Simulation summary

SrYRu2Si2 in P4mm was studied in r2SCAN, where its single-crystal elastic constant C11 equals 195 GPa, its single-crystal elastic constant C12 equals 61.6 GPa, its single-crystal elastic constant C13 equals 35.2 GPa, its single-crystal elastic constant C33 equals 34.8 GPa, its single-crystal elastic constant C44 equals 34.6 GPa and its single-crystal elastic constant C66 equals 91.0 GPa.